Crystal; Space group; Method; Remark; Energy of mixing ΔE_mix (reference states: La2FeGaC and La2FeAlC, both in space group P4/mmm) [meV per atom]
La4Fe2AlGaC2; I4/mmm; MACE-MPA-0 (machine-learned potential); doubtful: the cell and its end members may not have kept one structure; 0.977